Calculated properties

We ran transition-state theory on ωB97M-V//r2SCAN+rVV10 on the reaction W(CO)6 → W(CO)5* + CO at a full inhibitor layer of aniline (bound by aniline + OH* → C6H6N* + H2O; 4.5 per nm²) on amorphous Al2O3 with 7.2 OH per nm² (1.11 nm² cell, gas at 10 Pa) (remark: not checked against measurements; from a constrained structure, not a true saddle; one patch of a glass that a learned potential made; the final products' energy is unknown; the slab has a lower form; with estimated vibrations) and found that its log10(r_net / s⁻¹) per site at 150 °C, competing reactions neglected is -81.8, its log10(r_net / s⁻¹) per site at 250 °C, competing reactions neglected is -66.2 and its log10(r_net / s⁻¹) per site at 350 °C, competing reactions neglected is -55.7. We ran transition-state theory on optB88-vdW//r2SCAN+rVV10 on the reaction [C5H14NSi]* + HfCl4 → Cl* + [C5H14NSi]HfCl3* at a full inhibitor layer of (dimethylamino)trimethylsilane (bound by SiMe3(NMe2) → SiC5H14N* + ½ H2; 1.9 per nm²) on bare Ru(0001) surface (cell footprint 1.57 nm², gas pressure set to 10 Pa) (remark: not checked against measurements; the product can fall back, so it assumes a further step that takes 1 s; with estimated vibrations) and found that its log10(r_net / s⁻¹) per site at 150 °C, competing reactions neglected is -14.6, its log10(r_net / s⁻¹) per site at 250 °C, competing reactions neglected is -14.3 and its log10(r_net / s⁻¹) per site at 350 °C, competing reactions neglected is -14.1.